DFT results

Crystal	Case	Method	Remark	Forward barrier [eV]	Reverse barrier [eV]	Reaction energy (final less initial state) [eV]
SiO2 on Si(001) (model 2)	Si dangling bond (backed by three Si, a model of the Pb1 centre) near the interface, 1.1 Å into the Si from interface 2, total charge 0, reaction: Si• + H2O → Si-OH + H	HISS	one path at one site in one model; the released atom ends up bonded, not free; not checked against measurements	1.08	0.89	0.19